DFT results

With r2SCAN+rVV10 with HSE06 band edges, we obtain for the δ-NbN(100)/Bi12SiO20(100) contact (remark: this method failed a lab check: a barrier's change between two metals on one substrate) an n-type barrier height of 0.443 eV and a p-type barrier height of 2.93 eV.